## Sc5GaN6 (P4/mmm), +2% biaxial strain in the (001) plane
HSE06 hybrid DFT results
computed smallest direct gap: 1.094 eV

## ordered W₀.₅Mo₀.₅S₂ (P6̄m2), +2.4% biaxial strain in (0001), no Poisson relaxation
PBE+D3(BJ) results
electron effective mass: 0.62 electron masses

## ZrW₅N₆ (C2/m)
DFT (PBE) results
density of states within about 0.4 eV of the Fermi level: 0.429 states/eV per atom

## ordered Ba₀.₅Sr₀.₅TiO₃ (I4mm)
DFT (PBE) results
remark: doubtful
hole mass (harmonic mean over directions): 1.260 m_e

## AlBNP (Pmm2)
DFT (PBEsol) results
volume: 11 Å³ per atom

## L12 Cu₃Ag (Pm3̄m)
AM05 results
volume: 13 Å³ per atom

## HfZr₅Au₂Ag (Fmm2), biaxially strained by +3% in the (001) plane
DFT (PBEsol) results
volume: 21 Å³ per atom

## beta-Li3N (P63/mmc)
vdW-DF2 results
remark: without LO-TO splitting
highest zone-center phonon: 604 cm⁻¹